A two-dimensional crystal of rhombohedral SnSb<sub>2</sub>Se<sub>2</sub>Te<sub>2</sub> (R3m, no. 160) (1-layer) was studied in PBE+D3(BJ) (remark: doubtful), where its electron affinity (EA) equals 4.6 eV.
Within r²SCAN+rVV10, a neutral Mo<sub>Te</sub> center in hexagonal MoWS<sub>2</sub>Te<sub>2</sub> (P-6m2, no. 187) (-1.6% biaxial strain in the (0001) plane of the ordered structure, 24-atom supercell, referenced to the pure elements) (remark: doubtful) is found to have a formation energy E<sub>f</sub> of 3.5 eV.